Si(111) whose top-layer Si atoms each carry one Cl, etch step Cl2(g) → Cl (held as an anion, near the surface but with no covalent bond to it) + Cl (on its neighbour Si and the site's own Si), with the surface's Si-Si (the named bond) parted (the first reaction of Cl2 near the Si-Si back bond of (*Si)2SiCl2; once the site has reacted with 1 Cl2), A = 1.15 nm² per surface cell by transition-state theory on rev-vdW-DF2//r2SCAN+rVV10 (remark: r2SCAN+rVV10 missed its lab check on barriers; an adsorbed atom starts beneath the surface; another bond may react more easily; includes the strain of a crowded layer) → log10 r (r in s⁻¹ per free site) from the gas phase at 1 Torr, 25 °C -13.9, log10 r (r in s⁻¹ per free site) from the gas phase at 1 Torr, 250 °C -6.8, log10 r (r in s⁻¹ per free site) from the gas phase at 1 Torr, 600 °C -2.9, log10 of the kinetic constant in s⁻¹ for the adsorbed molecule passing over the barrier at 25 °C -7.2, log10 of the kinetic constant in s⁻¹ for the adsorbed molecule passing over the barrier at 250 °C 1.0
GaAs(110), with one OH on each top Ga and one H on each top As, etch step *Ga + *OH + HF(g) → *Ga-F + H2O(g) (HF turning OH into H2O), 1.35 nm² cell by transition-state theory on RPBE//r2SCAN+rVV10 (remark: not checked against measurements; the products lie above the transition state; the surface is metastable, as it has a lower form) → log10 r (r in s⁻¹ per free site) from the gas phase at 1 Torr, 600 °C 1.1, log10 of the kinetic constant in s⁻¹ for the adsorbed molecule passing over the barrier at 25 °C 3.0, log10 of the kinetic constant in s⁻¹ for the adsorbed molecule passing over the barrier at 250 °C 6.9, log10 of the kinetic constant in s⁻¹ for the adsorbed molecule passing over the barrier at 600 °C 8.9
α-cristobalite SiO2(101) surface with a single-silanol density of 4.9 nm⁻², reaction O-H* + TaCl5 → O-TaCl4* + HCl (first ligand exchange), lateral cell area of 1.63 nm² by transition-state theory on rev-vdW-DF2//r2SCAN+rVV10 (remark: r2SCAN+rVV10 missed its lab check on barriers; the products lie above the transition state) → log10 r (r in s⁻¹ per free site), from the gas phase at 1 Torr and 200 °C 4.1, log10 r (r in s⁻¹ per free site), from the gas phase at 1 Torr and 300 °C 3.4, log10 r (r in s⁻¹ per free site), from the gas phase at 1 Torr and 400 °C 2.8, log10[k(100 °C)/s⁻¹], starting from the adsorbed state 6.6, log10[k(200 °C)/s⁻¹], starting from the adsorbed state 7.8, log10[k(300 °C)/s⁻¹], starting from the adsorbed state 8.6
Cl-covered Ge(001)-2×1, reaction H(g) + Cl* → HCl(g) (abstraction by a radical) at a surface Ge atom, lateral cell area of 2.56 nm² by transition-state theory on HSE06-D3(BJ)//r2SCAN+rVV10 (remark: r2SCAN+rVV10 missed its lab check on barriers) → log10 r (r in s⁻¹ per free site), from the gas phase at 1 Torr and 300 °C 4.9, log10 r (r in s⁻¹ per free site), from the gas phase at 1 Torr and 400 °C 5.1, log10 r (r in s⁻¹ per free site), from the gas phase at 1 Torr and 500 °C 5.2
Si0.5Ge0.5(100)-(2×1):H (one H per dimer atom), etch step (*Ge)(*GeH)(*Si)Si(OH) + H2O(g) → (*Ge)(*GeH)Si(OH)2 + *SiH (H2O breaking the Si-Si back bond), Si site with initial bond lengths Si–O 1.66 Å, Si–Si 2.36 Å, Si–Ge 2.40 and 2.47 Å, cleavage of the 2.36 Å bond, 1.22 nm² surface cell by transition-state theory on r2SCAN+rVV10 (remark: this method missed its lab check on barriers; one random arrangement of the alloy) → log₁₀ of the barrier-crossing rate (s⁻¹ per free site) from the gas phase at 25 °C and 1 Torr -15.9, log₁₀ of the barrier-crossing rate (s⁻¹ per free site) from the gas phase at 250 °C and 1 Torr -8.2, log₁₀ of the barrier-crossing rate (s⁻¹ per free site) from the gas phase at 600 °C and 1 Torr -4.0, log base 10 of the per-second reaction rate constant of the adsorbed species at 25 °C -14.0, log base 10 of the per-second reaction rate constant of the adsorbed species at 250 °C -3.1, log base 10 of the per-second reaction rate constant of the adsorbed species at 600 °C 2.7
chlorinated m-HfO2(-111), Cl areal density 9.2 × 10¹⁴ cm⁻², ligand transfer Cl* + HCOOH → HCOO* + HCl, which hands HCOO to a top Hf atom (originally bonded to 4 O and 3 Cl), A = 1.31 nm² per surface cell by transition-state theory on RPBE//r2SCAN+rVV10 (remark: r2SCAN+rVV10 missed its lab check on barriers; a lower path may exist; includes the strain of a crowded layer) → log10 r (r in s⁻¹ per free site) from the gas phase at 1 Torr, 150 °C -13.2, log10 r (r in s⁻¹ per free site) from the gas phase at 1 Torr, 250 °C -10.6, log10 r (r in s⁻¹ per free site) from the gas phase at 1 Torr, 350 °C -8.7
β-Si3N4(0001) surface terminated with 6.0 F and 6.0 NH per nm², ligand transfer F* + SiCl4 → Cl* + SiFCl3, which hands Cl to a top Si atom (originally bonded to 3 N and 1 F), A = 1.50 nm² per surface cell by transition-state theory on ωB97M-V//r2SCAN+rVV10 with a CCSD(T) cluster correction (remark: r2SCAN+rVV10 missed its lab check on barriers) → log10 r (r in s⁻¹ per free site) from the gas phase at 1 Torr, 150 °C -25.4, log10 r (r in s⁻¹ per free site) from the gas phase at 1 Torr, 250 °C -20.3, log10 r (r in s⁻¹ per free site) from the gas phase at 1 Torr, 350 °C -16.9, log10 of the kinetic constant in s⁻¹ for the adsorbed molecule passing over the barrier at 150 °C -18.6, log10 of the kinetic constant in s⁻¹ for the adsorbed molecule passing over the barrier at 250 °C -12.9, log10 of the kinetic constant in s⁻¹ for the adsorbed molecule passing over the barrier at 350 °C -8.9